An O atom (neighbours Zn at 1.97 Å (which has 4 O), Ga at 2.01 Å (6 O), In at 2.11 Å (5 O), In at 2.54 Å (5 O)) in amorphous form of InGaZnO4 (defect-free, quenched sample 5, 1 eV broadening, energy scale calibrated to ZnO's measured peak) was studied in r²SCAN with half a core hole (remark: not checked against measurements; a learned potential made the glass), where its peak cross-section of the O K-edge absorption (1st of 3 peaks) equals 0.81 Mb, its peak cross-section of the O K-edge absorption (2nd of 3 peaks) equals 1.11 Mb and its peak cross-section of the O K-edge absorption (3rd of 3 peaks) equals 0.87 Mb.